a-In–Ga–Zn–O with cation ratio In:Ga:Zn = 2:1:1, Zn atom (bonded to 5 O at 2.01 to 2.13 Å), quenched sample no. 1, free of defects; r2SCAN (remark: such values missed their lab check; a learned potential made the glass); QCC C_Q for Zn-67: -12.4 MHz; η_Q: 0.66
α-cristobalite SiO2(101) with 4.9 Q³ silanols/nm², C atom (in C3H10N, which has no bond to the surface; bonded to 3 H and C) of reacted HNEtMe (turned into C3H10N (with H from the slab, with no bond to the surface)), adsorbed at a surface density of 0.61 × 10¹⁴ per cm²; PBEsol ΔSCF on r²SCAN+rVV10 geometries (remark: not checked against measurements; other products may be lower); core-level C 1s binding-energy shift (relative to C bonded to 3 H and C in gaseous HNEtMe): 0.35 eV
isolated neutral Nb–Ag diatomic system, lowest-energy electronic solution found; scalar-relativistic r²SCAN; energy separation of the two lowest-lying electronic configurations found at an internuclear distance of 2.2 Å: 0.06 eV; energy separation of the two lowest-lying electronic configurations found at an internuclear distance of 2.4 Å: 0.01 eV
thermal ALD of RuSi on Ru/Si-terminated CsCl-type RuSi(110) from RuCp2, then SiH3CH3, doses: 10 Pa for 2 s then 100 Pa for 10 s, with 5 s purges; a mean-field microkinetic model on RPBE//rev-vdW-DF2 (worse than guessing on published processes) (remark: this model missed its lab check; growth from the precursor alone may be false; the model has no sink for the precursor's carbon, so any that stays limits growth; no growth of RuSi, with solid C favoured; that may be false, as this functional puts deposition too far uphill); net Ru growth per cycle at 100 °C: 0.00 atoms/nm²; net Si growth per cycle at 100 °C: 0.00 atoms/nm²; net Ru growth per cycle at 300 °C: 0.00 atoms/nm²; net Si growth per cycle at 300 °C: 0.00 atoms/nm²; net Ru growth per cycle at 400 °C: 0.00 atoms/nm²; net Si growth per cycle at 400 °C: 0.00 atoms/nm²